{"compound": "ZrSe₃", "space_group": "P2₁/m", "system": "2D form, 1L", "method": "r2SCAN+rVV10", "remark": "doubtful: it includes the strain energy of another functional's geometry", "ΔE_f [eV atom⁻¹]": -1.2}
{"compound": "CrFeB4", "space_group": "P-6m2", "system": "Co substituting for Fe, 1 in 4", "method": "WC", "remark": "doubtful: it includes the strain energy of another functional's geometry", "ΔE_sub [eV]": 0.3}